Calculated properties

| Compound | Symmetry | System | Functional | Remark | Result |
|---|---|---|---|---|---|
| TiB2 | P6/mmm | AlB2-type crystal, [2-1-10] shear loading on (0001), cell otherwise free to relax | r2SCAN | - | τ_true at shear strain γ = 21% 42.4 GPa; τ_true at shear strain γ = 24.5% 45.2 GPa; τ_true at shear strain γ = 28% 46.6 GPa; τ_true at shear strain γ = 31.5% 46.5 GPa; τ_true at shear strain γ = 35% 45.7 GPa; τ_true at shear strain γ = 38.5% 43.9 GPa |
| gaseous MoO(acac) | - | name: (acetylacetonato)oxomolybdenum | G0W0@ωB97X-D3(BJ)//ωB97X-D3(BJ) | not checked against measurements; a ground state's spin is unsure | EB of occupied level 7 (numbered from the HOMO, degenerate levels grouped) 11.9 eV; EB of occupied level 8 (numbered from the HOMO, degenerate levels grouped) 12.2 eV; EB of occupied level 9 (numbered from the HOMO, degenerate levels grouped) 12.8 eV; EB of occupied level 10 (numbered from the HOMO, degenerate levels grouped) 13.1 eV; EB of occupied level 11 (numbered from the HOMO, degenerate levels grouped) 13.7 eV; EB of occupied level 12 (numbered from the HOMO, degenerate levels grouped) 14.1 eV |
| reaction Ru(PhEt)(chd)* → Ru(PhEt)* + chd* on Ru(10-11) | - | PhEt: ethylbenzene, chd: 1,3-cyclohexadiene | harmonic transition-state theory on r2SCAN+rVV10//rev-vdW-DF2 | the same calculation in rev-vdW-DF2 missed its lab check on barriers; only an estimate, as no saddle converged | log10 kb (s⁻¹ per site, unit coverages) at 300 °C -32.6; log10 of the reactive sticking coefficient at 300 °C -0.3 |
| B4 ZnO | - | N-for-O substitution (N_O), charge state 0, 1 unpaired electron, defect density 1e20 cm⁻³, isotropic average | HSE06 (partly with r2SCAN force constants) + T-matrix and Boltzmann transport | the same calculation in r2SCAN missed its lab check; leaves out scattering by the defect's spin or reorientation; the change in the bonds probably reaches beyond the atoms calculated | κph at T = 200 K 53.0 W/mK; κph at T = 400 K 27.7 W/mK; κph at T = 600 K 18.2 W/mK |
| clean rutile SnO2(110) | - | ordered monolayer of the carboxylic acid C8H8O2 (R-COOH → RCOO* + H*, R = benzyl, H* on a surface anion), 2-molecule cell, 4.66 molecules/nm² | rev-vdW-DF2 | this kind of calculation missed its lab check; sensitive to the slab's thickness; not every molecule is bonded to the surface; protons moved, so the layer isn't quite the equation's product | ML thickness (top atom of uncoated substrate to top atom of film, leaving out H) 6.7 angstrom |
| dissociation of adsorbed SiCl4 into SiCl3* and Cl* on Si-terminated Mo3Si(110) bearing 3.7 PF3 per nm² | - | 1.35 nm² of surface per periodic cell | harmonic transition-state theory on rev-vdW-DF2 | this method missed its lab check on clean surfaces' barriers; a lower path may have been missed; DFT didn't follow the whole path; may be too fast, as any rise to the separated fragments isn't counted | log₁₀ of the forward rate constant kf (s⁻¹) at 200 °C 3.2; log₁₀ of the forward rate constant kf (s⁻¹) at 300 °C 4.7; log₁₀ of the forward rate constant kf (s⁻¹) at 400 °C 5.8; log10(sr) at 300 °C, with sr the reactive sticking coefficient without blocking by the layer -7.0 |
| amorphous Al2O3 film on amorphous In3GaZn2O8 | - | O atom (bonded to 3 Al at 1.77 to 1.87 Å; 2.5 Å from the defect's centre; 2.7 Å into the amorphous Al2O3 from the interface) at an O vacancy (charge 0; 3.3 Å into the amorphous Al2O3 from the interface) in a stack | r2SCAN ΔSCF on HSE06 geometries | atoms' shifts narrowly missed their lab check; one small model of the interface | O 1s binding energy shift with respect to the same atom without the defect -0.12 eV |
| hexagonal La2O3 | P-3m1 | Cr on La's site, net spin 5 μB at charge -2 and 4 μB at charge -3 | HISS | one charge is never the lowest (negative U); the spin is unsure; it has rearranged away from the named sites; from an extrapolated curve; such barriers missed their lab check, and real ones can be far lower | nonradiative electron capture barrier in the Marcus approximation, charge state -2 before capture 0.07 eV |
| indium gallium oxide (amorphous, 1 In per 1 Ga) | - | Ga atom (bonded to 4 O at 1.81 to 1.88 Å), defect-free, melt-quenched sample 6 | r2SCAN with semicore states | such values missed their lab check; a learned potential made the glass | ⁷¹Ga quadrupole coupling C_Q (eQV_zz/h) -15.8 MHz |
| 5-layer stack of InSe in AbbA BccB CaaC AbbA CaaC stacking | - | stacking sequence read from the bottom up, capital letters denote anions | HSE06 on r2SCAN+rVV10 geometries | not checked against measurements | computed band gap Eg 1.42 eV |
| wurtzite GaN with P on 2.08% of the anion sites | - | stress-free, Ga48PN47 cell, single domain | LDA | the same calculation in r2SCAN+rVV10 missed its lab check | d33 piezoelectric coefficient 2.6 pm/V; d31 piezoelectric coefficient -1.4 pm/V; d15 piezoelectric coefficient -3.3 pm/V; effective piezoelectric coefficient d33,f of a clamped film along c 1.93 pm/V |
| CH3C(CH3)NH adsorbed on Hf/N-terminated HfN(100) | - | - | rev-vdW-DF2 | - | smallest bond length between C of the adsorbate and Hf of the surface 2.40 angstrom; smallest bond length between N of the adsorbate and Hf of the surface 2.05 angstrom; intra-adsorbate C–C bond length 1.53 angstrom; r(C–N) within the adsorbate 1.48 angstrom |
| indium zinc oxide (amorphous, 1 In per 2 Zn) | - | Zn atom (bonded to 4 O at 1.99 to 2.10 Å), defect-free, melt-quenched sample 4 | r2SCAN with semicore states | such values missed their lab check; a learned potential made the glass | C_Q(⁶⁷Zn) 22.1 MHz |
| amorphous Al2O3 with 7.2 OH groups/nm² | - | Zr atom (in C12H33N4Zr; bonded to 4 N, and to O of the surface) of reacted Zr(NEtMe)4 (turned into C12H33N4Zr (with H from the slab, on O)), surface coverage 0.45 nm⁻² | HSE06 ΔSCF on r2SCAN+rVV10 geometries | its lab check passed, but had no case like this; one small patch, and a learned potential made the glass; the surface is metastable, as it has a lower form; its calibration, in a metal, may not carry over; other products may be lower; less sure for a transition metal in a compound | Zr 3d5/2 core ionization energy (relative to the vacuum level of the surface with no adsorbate, calibrated using one experimental peak) 185.77 eV |
| SiHMe3 adsorbed on bare GaN(10-10) | - | intact molecule, surface coverage 1.01 nm^-2 | r2SCAN+rVV10 | at best metastable, as a reacted form is lower in r2SCAN+rVV10 | shortest H_ads–Ga_surf bond distance 1.83 angstrom; largest Δd(Si-H) on adsorption 0.042 angstrom; largest Δd(Si-C) on adsorption -0.015 angstrom |
| reaction Mo(PhEt)2* + O* → Mo(PhEt)* + cyclo[C(CH2CH3)(O)CHCHCHCHCH]* on Mo(321) precovered with 7.8 O per nm² | - | 1.67 nm² cell, PhEt: ethylbenzene | r2SCAN+rVV10//rev-vdW-DF2 | the same calculation in rev-vdW-DF2 missed its lab check on clean surfaces' barriers; a pose with a barely broken bond is lower; an adsorbate's ring lies on the surface, and has nearly left its metal; an adsorbed state may be short-lived; the layer rearranges into a higher form than its reference, and a lower one may exist; the barrier may be far too high, as the path may not begin at the reactant's lowest pose; the path may rise further; the barrier may be too low, as DFT didn't follow the whole path; a lower path may have been missed; only an estimate, as no saddle converged | reaction barrier referenced to the separately adsorbed reactants 4.75 eV |
| H interstitial in amorphous In-Sb-O (In:Sb = 5:1) | - | EF − E_CBM = 0, Δμ = 0 with respect to ½H2 | r2SCAN | a learned potential made the glass; not checked against measurements | standard deviation of the formation energy over sites, charge state +1 0.25 eV; standard deviation of E_form across sites for q = -1 (only the hydride included at q = -1) 0.19 eV |
| galena (PbS) | Fm-3m | C-for-S substitution (C_S) | HSE06 | spin-orbit coupling matters here, and is left out; a charge may not be stable; this method missed its lab check | (3+/4+) thermodynamic transition level above the valence band edge 0.08 eV; (3+/4+) thermodynamic transition level below the conduction band edge 0.72 eV; (2-/3+) thermodynamic transition level above the valence band edge 0.19 eV; (2-/3+) thermodynamic transition level below the conduction band edge 0.61 eV |
| Ti-decorated Σ5(001) twist GB in fcc-Ir | - | substitutional solute on the Ir site, 1.35 atoms nm⁻² | PBEsol + spin-orbit coupling + Landauer transport | the same calculation in r2SCAN missed its lab check on pure metals' clean boundaries; may not be converged | solute-induced increase in specific grain boundary resistance 0.071 fΩ m²; area-specific resistance 0.683 fΩ m²; average reflection probability R 56.8 %; Landauer conductance per unit area 0.8312 ×10¹⁵ S/m² |
| antimonselite (Sb2Se3) | - | interstitial Ti atom (Ti_i) | HSE06 | a lower state may be missing; this method missed its lab check on levels | zero-phonon line (ZPL) for electron capture at q = +4 0.85 eV; lattice relaxation energy for electron capture by the +4 charge state 0.18 eV; average vibrational quantum for electron capture by a centre of charge +4 22 meV; Huang–Rhys factor (lower bound) for electron capture in the +4 charge state 8.2; classical ΔEb for nonradiative electron capture at charge +4 0.63 eV; peak emission energy Eem for electron capture at charge +4 (if radiative) 0.67 eV |
| gaseous InCl2(OSiMe3) | - | name: dichloro(trimethylsiloxo)indium | binary-encounter-Bethe (BEB) theory on Hartree-Fock orbitals with an ωB97M-V threshold | this method missed its lab check | peak electron-impact total ionization cross section (TICS) 22.2 Å² |
| interstitially incorporated O2 molecule in amorphous gallium-zinc oxide (Ga:Zn molar ratio of 1:2) | - | adjacent to a void, where the charge 0 state is a triplet O2 molecule with one O bound to Zn (2.49 Å) and one bound to no metal | r2SCAN | a learned potential made the glass; not checked against measurements, and a related check on crystals missed; one site in one model | (2-/0) thermodynamic transition level below the conduction band edge 0.44 eV; (-/0) thermodynamic transition level below the conduction band edge 0.48 eV; (2-/-) thermodynamic transition level below the conduction band edge 0.39 eV |
| solid Re(C13H19)(CO)2 (C13H19 has SMILES C=CCCc1c(C)c(C)c(C)[c-]1C) | - | molecular crystal, SG P21/c, 4 f.u./primitive cell | r2SCAN+rVV10//rev-vdW-DF2 | the same calculation in rev-vdW-DF2 missed its lab check on differences between like compounds | static energy of sublimation ΔE_sub, phonons and molecular vibrations excluded 126.7 kJ/mol; ΔH_subl at 298 K (est., static energy less 2RT) 121.7 kJ/mol |
| MgZnO2 (Pmc21) with W on 6.25% of the Mg sites (1.3×10²¹ cm⁻³) | - | ordered alloy, periodic array of neutral dopants, at the undoped r2SCAN lattice, site symmetry m, no spin-orbit coupling | r2SCAN | not checked against measurements; another form is close in energy, and other methods may prefer it | computed mean energy of the minority-spin in-gap impurity band above the valence band maximum 2.65 eV; computed low-energy edge of the spin-minority impurity band (IB) in the forbidden gap, measured from the VB top 2.22 eV; computed top of the minority-spin in-gap impurity band relative to the VBM 2.76 eV; occupied fraction of the minority-spin impurity band in the gap 100 %; W site-projected character of the minority-spin impurity band (IB) within the bandgap 25 %; contribution from the neighbours of W to the impurity band in the band gap (minority spin) 16 % |